Calculated properties

Crystal, Case, Theory, Remark, ¹⁷O C_Q [MHz]
amorphous-phase InGaZnO4, "O atom (bonded to 1 In and 2 Zn; 2.53 Å from the defect) at interstitial H (charge -1; as a hydroxyl; nearest metals Zn at 2.4 Å, Ga at 2.6 Å, In at 2.6 Å, In at 2.9 Å and Zn at 3.2 Å)", HSE06 on r²SCAN geometries, "such values missed their lab check; a learned potential made the glass; it may ionize in a larger cell; metals trap two of the electrons, and in HSE06 such forms are almost never as stable as charge +1; includes a lasting rearrangement of the glass", 5.66